{"compound": "GeCO4", "space_group": "P1, No. 1", "method": "DFT-PBEsol", "volume per atom [Å3/atom]": 12.4}
{"compound": "silicon carbide", "space_group": "P3m1, No. 156", "system": "Si-site Bi (Bi_Si) (site 3 of 5), site fraction 1/20", "method": "PET-OMAD-S (machine-learned potential)", "substitutional energy [eV]": 5.38}
{"compound": "(010)-oriented orthorhombic magnesium germanium nitride surface", "space_group": "Pna21, No. 33", "system": "thickness t = 10.0 Å", "method": "PBE0@PBE", "ionization potential [eV]": 6.76}
{"compound": "Ag", "space_group": "Fm-3m", "system": "neutral N interstitial, 27-atom cell, from the pure elements", "method": "DFT-PBE", "remark": "doubtful", "defect formation energy [eV]": 3.13}
{"compound": "wurtzite CdS", "space_group": "P63mc", "system": "(11-20) surface, 8.4 Å film", "method": "PBE+D4", "remark": "doubtful: it includes the strain energy of another functional's geometry", "surface energy [J m⁻²]": 0.48}
{"compound": "(110)-oriented CoPd2Ni surface", "space_group": "Pmm2, No. 25", "system": "thickness t = 8.5 Å", "method": "DFT (r2SCAN)", "magnetic moment [μB per atom]": 0.88}
{"compound": "1T-titanium diselenide", "system": "2D sheet, 1L", "method": "PET-OMat-S (machine-learned potential)", "remark": "doubtful: it includes the strain energy of another functional's geometry", "ΔEf [eV atom⁻¹]": -1.11}
{"compound": "gallium(III) oxide", "system": "slab model of the (100) surface, t ≈ 12 Å, outermost Ga atoms replaced with In", "method": "DFT-PBEsol", "mean nearest-neighbour (NN) spacing [angstrom]": 1.879, "vertical height h between the lowest and highest atoms [angstrom]": 10.51, "separation between a replacement atom and the closest atom in the rest of the thin film [angstrom]": 2.096}